Task: estimate the r2SCAN meta-GGA result for Zn2Ga6Al3 (R-3m).
Answer: calculated band gap Eg 0.00 eV

Q: What does HSE06 hybrid DFT give for RbK2GdV2O8 (P-3m1)?
A: The calculated band gap Eg is 4.95 eV.